Calculated properties

compound  symmetry  system  method  result  experiment
monoclinic Ga2O3  -  (100) in-plane biaxial strain of -1.2%  r2SCAN  unit-cell parameter a 12.41 Å; b lattice parameter 3.003 Å; unit cell dimension c 5.738 Å; ρ_calc 5.984 g cm⁻³; mean nearest-neighbor separation 1.856 Å; minimum distance from O to its nearest neighbors 1.828 Å  Ga2O3 (C2/m): a = 4.982, c = 13.433 Å (298 K, on the paper's own axes); unstrained Ga2O3 (β, C2/m): density 5.88 g/cm³ (X-ray density)
A-type Y2O3  P-3m1  -  PBEsol  unit-cell parameter a 3.635 Å; unit cell dimension c 5.780 Å; ρ_calc 5.670 g cm⁻³; mean nearest-neighbor separation 2.256 Å  Y2O3 (cubic, Ia-3): density 5.03 g/cm³ (theoretical density)